Simulation summary

AlHf7N8 in P3m1, no. 156 by r²SCAN => E_f -1.8 eV/atom
Nb2CoB2 in Immm, no. 71 by r²SCAN => E_f -0.6 eV/atom
Ho3O3(AsO4) in C2/m, no. 12 by r²SCAN => E_f -3.2 eV/atom
AlTa3N6 in Ia-3 by r²SCAN => E_f -1.3 eV/atom
titanium dibromide (TiBr2) in P63/mmc, no. 194 by optB86b-vdW => E_f -1.2 eV/atom; vs measured: TiBr2 (P-3m1): formation enthalpy = -402 kJ/mol, or -1.389 eV/atom (298.15 K)
Sr2La3Nb3O14 in C2, no. 5 by r²SCAN => E_f -3.4 eV/atom
Cs2SnBr2F2 in Pnma, no. 62 by r2SCAN+rVV10 => E_f -2.2 eV/atom
Fe2Ir in Cmcm by r²SCAN => E_f -0.2 eV/atom
ordered K1.5Na1.5ScIn2O6 in C2/m, no. 12 by r²SCAN => E_f -2.2 eV/atom
Nd2Mn2O7 in Fd-3m, no. 227 by r2SCAN+U => E_f -2.8 eV/atom
Sc3TiRh4AsTe3 in P-42m, no. 111 by r²SCAN => E_f -1.1 eV/atom
RhGa5 in I4/mcm by r²SCAN => E_f -0.3 eV/atom
Ca7MgPd in F-43m by r²SCAN => E_f -0.1 eV/atom
Na3CaFe2(PO4)3 in C2/m, no. 12 by r2SCAN+U => E_f -2.5 eV/atom
HfMo6S8 in R-3, no. 148 by r²SCAN => E_f -0.9 eV/atom
PtBe5 in F-43m, no. 216 by r²SCAN => E_f -0.5 eV/atom